* amorphous InGaZnO4 (cooled at 3 K/ps), Ga atom (bonded to 4 O; to 5 O without the defect; 3.81 Å from the defect) at an O vacancy holding one H (charge +1; as H on metal; the missing O was bonded to 2 In and 1 Ga; nearest metals Ga at 1.9 Å, In at 2.0 Å, In at 2.4 Å, Ga at 3.3 Å and Zn at 3.4 Å): DFT-r2SCAN (remark: not checked against measurements; a learned potential made the glass; without the cell's charged background, about 0.2 eV higher per unit of positive charge; with the core hole its sign may differ) initial-state gallium 1s core-electron binding energy minus its mean value in the film without defects 0.28 eV, initial-state gallium 1s core-electron binding energy minus that of the same atom without the defect -0.04 eV
* wurtzite Al0.67Sc0.33N(0001) capacitor with short-circuited Pt(111) electrodes, 8 cation planes thick, ordered alloy with zigzag chains of the rarer cation, fcc Pt strained to fit the film, abrupt single-domain model, with Al in place of all the outermost cations at its top interface, polarized toward the top interface, planes counted from the interface that the polarization points away from: r2SCAN+rVV10 (remark: not checked against measurements) g(E_F) for cation layer 7 0.012 per eV per cation, g(E_F) for cation layer 8 0.0074 per eV per cation
* monoclinic gallium oxide, interstitial lithium atom, charge +1, atom: Li with 4 O at 1.75 to 2.24 Å and 4 Ga at 2.30 to 2.61 Å, part of the defect: r2SCAN ΔSCF (remark: such values missed their lab check, which had only other elements) Li 1s binding energy minus that of lithium substituting for gallium in charge state -2 2.18 eV, initial-state component of the Li 1s XPS chemical shift, referenced to lithium substituting for gallium in the -2 charge state 2.65 eV, final-state screening term in ΔE_B(Li 1s) relative to Li_Ga(q = -2) -0.47 eV
* aqueous cleavage of the Si-Si bond of SiF-Si under the dimer of a nine-atom cage cut from Si(100) and capped with H (a cluster model of silicon) by HF, 3 additional explicit H₂O, etchant at 1 mol L⁻¹, associative reaction path: PBE0-D3(BJ)/SMD//B3LYP-D4 (remark: this method missed its lab check) G(reactant complex) − G(separated reactants) at 25 °C 30.1 kJ/mol, relative Gibbs energy of TS1 (Si-F bond forming and H transfer, 25 °C, separated reactants taken as zero) 57.5 kJ/mol, relative Gibbs energy of the intermediate adduct (25 °C, separated reactants taken as zero) 51.4 kJ/mol, ΔG(TS2) vs. separated reactants (Si-Si breaks, H transfer, 25 °C) 89.7 kJ/mol, relative free energy of the product complex (PC) at 25 °C, with the sum of the isolated reactants set to zero -42.3 kJ/mol
* the gas-phase dissociation TaF3(OH) → TaF3 + OH: B2GP-PLYP-D3(BJ)//ωB97X-D3(BJ) (remark: not checked against measurements) BDE at 0 K 4.74 eV
* amorphous SiO2 with one OH group to six Si (modelled as Si36O75H6), reaction Si-O + NH3 → Si-NH2 + H-O of one molecule with one Si-O bond, at one 1.64 Å bond picked for a low transition state, with the attacked Si bonded to 4 O, and the leaving O to 2 Si at an angle of 120° to the bond: r2SCAN+rVV10 (remark: this method missed its lab check on reaction energies; the glass is a bond-switching model) G(products) − G(reactants) at 25 °C with each gas at 1 bar 0.51 eV, G(products) − G(reactants) at 400 °C with each gas at 1 bar 1.13 eV, G(products) − G(reactants) at 900 °C with each gas at 1 bar 1.92 eV
* o-HfO2(100) on a-SiO2, added O atom (bonded to 2 Si at 1.60 Å with an angle of 136°; 6.1 Å into the amorphous SiO2 from the interface) at interstitial O (charge 0; 6.2 Å into the amorphous SiO2 from the interface) in a stack: DFT-HSE06 (remark: one small model of the interface) net charge on O from ground-state IAO population analysis -0.90 e
* the gas-phase dissociative electron attachment e⁻ + SnMe3Et → SnMe3⁻ + C2H5: ωB97M-V//ωB97X-D3(BJ) (remark: not checked against measurements) thermodynamic energy threshold E_thr at 0 K 1.23 eV
* LuRh3B2 [P6/mmm], monocrystalline with (10-11) top facet, current flow along [-12-10], zero surface specularity: r2SCAN + a Boltzmann size-effect model (remark: not checked against measurements; its bulk resistivity comes from a calculation that missed its lab check) line resistivity at 295 K (5 nm CD, aspect ratio 1) 178 μΩ-cm, line resistivity at 295 K (10 nm CD, aspect ratio 1) 132 μΩ-cm, line resistivity at 295 K (20 nm CD, aspect ratio 1) 110 μΩ-cm
* gaseous Si(NC4H8), name: (pyrrolidino)silicon: r2SCAN-D4//ωB97X-D3(BJ) (remark: not checked against measurements) vertical ionisation energy (VIE) 6.50 eV, adiabatic ionization potential 6.41 eV
* loss of H⁺ from gas-phase MoH(CO)2⁺ leaving neutral Mo(CO)2: ωB97M-V//ωB97X-D3(BJ) (remark: not checked against measurements; a ground state's spin is unsure) ΔE_diss(0 K) 9.02 eV
* GaAl7N8 [Cm], indium substituting for aluminum, ordered alloy, Wyckoff position 2a, neighbors: 4 N, mean distance 1.90 Å, optimal growth conditions for incorporation on this site, element-referenced chemical potentials In: 0 eV, Al: -2.23 eV: r2SCAN with HSE06 band edges (remark: not checked against measurements) formation energy in the 0 charge state with the Fermi level at the valence band maximum 1.41 eV, formation energy in the -1 charge state with the Fermi level at the valence band maximum 7.10 eV, formation energy in the -2 charge state with the Fermi level at the valence band maximum 12.36 eV, formation energy ΔE_f with the Fermi level at the center of the bandgap 1.41 eV